Crystal & Symmetry & System & Theory & Remark & Result \\
\hline
BaWN3 & C2/m & (010) surface, 3.9 Å film & vdW-DF-cx & doubtful: it includes the strain energy of another functional's geometry & surface energy 0.9 J m⁻² \\
Nb4N5 & I4/m & (110) surface, 9.7 Å film & DFT-LDA & - & electronic density of states near the Fermi level (within about 0.2 eV) 0.233 states/eV per atom \\